Compound  Symmetry  Theory  Result
Rb₂Hg₂PdCl₈  C2/m, no. 12  r2SCAN+rVV10  average Rb Bader charge 0.87 e; average Hg Bader charge 0.90 e; average Pd Bader charge 0.66 e; average Cl Bader charge -0.52 e
Sc₂Mo₂C₃  C2/m, no. 12  r²SCAN  imaginary part of the interband dielectric function at 0.5 eV 44; imaginary part of the interband dielectric function at 0.75 eV 35; imaginary part of the interband dielectric function at 1 eV 30; imaginary part of the interband dielectric function at 1.25 eV 22; imaginary part of the interband dielectric function at 1.5 eV 21; imaginary part of the interband dielectric function at 2 eV 18
YbPdSn2  Cmcm  r²SCAN  per-atom electron population of the occupied Yb(5d) states 1.9; barycentre of the filled part of the Yb 5d band referenced to the Fermi energy -3.84 eV; per-atom electron population of the occupied Yb(4f) states 13.8; barycentre of the filled part of the Yb 4f band referenced to the Fermi energy -0.32 eV; per-atom electron population of the occupied Pd(4d) states 9.3; barycentre of the filled part of the Pd 4d band referenced to the Fermi energy -3.67 eV
Cs3CoO4  Pnma  r2SCAN+U  enthalpy of formation -1.3 eV per atom
C₂H₁₀Li₂N₂O₈S₂  C2/c, no. 15  r2SCAN+rVV10  per-atom electron population of the occupied H(1s) states 0.6; barycentre of the filled part of the H 1s band referenced to the valence band edge Ev -5.82 eV; per-atom electron population of the occupied S(3p) states 1.2; barycentre of the filled part of the S 3p band referenced to the valence band edge Ev -5.76 eV
Ag₂AuZn  P4/mmm, no. 123  r²SCAN  worst-axis resistivity scaling figure of merit ρ0 × λ 9.54 ×10⁻¹⁶ Ω m²
HoIn  Pm-3m, no. 221  r²SCAN  absorption cross section per particle volume (C_abs/V) for a small sphere immersed in water, 400 to 700 nm 13 μm²/μm³; absorption cross section per particle volume (C_abs/V) for a small sphere immersed in water, 700 to 1350 nm 3.5 μm²/μm³
orthorhombic lead antimonate  Ima2, no. 46  HSE06  calculated VBM–CBM gap 3.2 eV
MgFe₂PaO₆  R3, no. 146  r2SCAN+U  formation energy relative to the convex hull 76 meV per atom; ρ_calc 6.58 g/cm^3; SOC-corrected formation energy -2.658 eV per atom
SrNiCoF6  P-31c  r2SCAN+U  mean local plus induced spin moment per Ni atom 2 μB; mean local plus induced spin moment per Co atom 3 μB
K₂Ag  P6/mmm, no. 191  r²SCAN  DOS at EF 0.39 per eV per atom
TaMnRu2  P4/mmm  r²SCAN  CIELAB lightness L* 79; a* value 0.00; color parameter b* -4; chroma C* 4